Calculated properties

monoclinic Sr2Pd6GaSn (C2/m) / DFT-r2SCAN / colour CIELAB (L*) 77 / colour CIELAB (a*) -1 / colour CIELAB (b*) -4 / colour CIELAB (C*) 5
orthorhombic TmAuAl (Pnma) / DFT-r2SCAN / colour CIELAB (L*) 79 / colour CIELAB (a*) 0.00 / colour CIELAB (b*) 9 / colour CIELAB (C*) 9
Sr2Au6ZnSn (C2/m) / DFT-r2SCAN / colour CIELAB (L*) 84 / colour CIELAB (a*) 1 / colour CIELAB (b*) 0.00 / colour CIELAB (C*) 1
tetragonal LaMn2Si2B (P4/mmm) / DFT-r2SCAN / colour CIELAB (L*) 75 / colour CIELAB (a*) 4 / colour CIELAB (b*) 3 / colour CIELAB (C*) 5
orthorhombic Co3Zn5 (Cmmm) / DFT-r2SCAN / colour CIELAB (L*) 74 / colour CIELAB (a*) -1 / colour CIELAB (b*) -2 / colour CIELAB (C*) 2
ZrNi2Sn2 (P4/nmm) / DFT-r2SCAN / colour CIELAB (L*) 77 / colour CIELAB (a*) -1 / colour CIELAB (b*) -1 / colour CIELAB (C*) 1
orthorhombic SrCu3Al2 (Cmcm) / DFT-r2SCAN / colour CIELAB (L*) 80 / colour CIELAB (a*) 0.00 / colour CIELAB (b*) 6 / colour CIELAB (C*) 6
tetragonal Y2IrAu (P4/mmm) / DFT-r2SCAN / colour CIELAB (L*) 69 / colour CIELAB (a*) 2 / colour CIELAB (b*) 6 / colour CIELAB (C*) 7
Sr2Rh2Cu15 (R-3m) / DFT-r2SCAN / colour CIELAB (L*) 83 / colour CIELAB (a*) -2 / colour CIELAB (b*) 3 / colour CIELAB (C*) 4
rhombohedral IrCu3 (R-3m) / DFT-r2SCAN / colour CIELAB (L*) 85 / colour CIELAB (a*) 0.00 / colour CIELAB (b*) 5 / colour CIELAB (C*) 5
monoclinic Y2RhGa3 (Cm) / DFT-r2SCAN / colour CIELAB (L*) 76 / colour CIELAB (a*) 4 / colour CIELAB (b*) 3 / colour CIELAB (C*) 4
tetragonal Zr5RuRh4 (P4/mmm) / DFT-r2SCAN / colour CIELAB (L*) 70 / colour CIELAB (a*) 6 / colour CIELAB (b*) 4 / colour CIELAB (C*) 7
orthorhombic La2Pt3As (Fmmm) / DFT-r2SCAN / colour CIELAB (L*) 75 / colour CIELAB (a*) 4 / colour CIELAB (b*) 1 / colour CIELAB (C*) 4
Sc2BiO (P4/nmm) / DFT-r2SCAN / colour CIELAB (L*) 68 / colour CIELAB (a*) -1 / colour CIELAB (b*) -3 / colour CIELAB (C*) 3
cubic ScNiPdSn (F-43m) / DFT-r2SCAN / colour CIELAB (L*) 72 / colour CIELAB (a*) 5 / colour CIELAB (b*) 3 / colour CIELAB (C*) 6
EuC10 (Im-3) / DFT-r2SCAN / colour CIELAB (L*) 73 / colour CIELAB (a*) 0.00 / colour CIELAB (b*) 9 / colour CIELAB (C*) 9
monoclinic LaCu3P2 (C2/m) / DFT-r2SCAN / colour CIELAB (L*) 73 / colour CIELAB (a*) 1 / colour CIELAB (b*) -1 / colour CIELAB (C*) 1
monoclinic Rh4Ge3As (Pm) / DFT-r2SCAN / colour CIELAB (L*) 77 / colour CIELAB (a*) -2 / colour CIELAB (b*) 2 / colour CIELAB (C*) 3
orthorhombic Sr2TlSi2 (Cmmm) / DFT-r2SCAN / colour CIELAB (L*) 66 / colour CIELAB (a*) 3 / colour CIELAB (b*) -8 / colour CIELAB (C*) 8
monoclinic V4Mo5 (C2/m) / DFT-r2SCAN / colour CIELAB (L*) 82 / colour CIELAB (a*) -1 / colour CIELAB (b*) 2 / colour CIELAB (C*) 2
monoclinic Zr2TiTe6 (C2/m) / r2SCAN+rVV10 / colour CIELAB (L*) 64 / colour CIELAB (a*) 6 / colour CIELAB (b*) 1 / colour CIELAB (C*) 6
monoclinic Ni2CoSe6 (C2/m) / r2SCAN+rVV10 / colour CIELAB (L*) 77 / colour CIELAB (a*) 1 / colour CIELAB (b*) -2 / colour CIELAB (C*) 2
tetragonal Hf2WIn (P4/mmm) / DFT-r2SCAN / colour CIELAB (L*) 75 / colour CIELAB (a*) 0.00 / colour CIELAB (b*) 1 / colour CIELAB (C*) 1
tetragonal Ba4ZnGa (P4/mmm) / r2SCAN+rVV10 / colour CIELAB (L*) 79 / colour CIELAB (a*) -1 / colour CIELAB (b*) 10 / colour CIELAB (C*) 10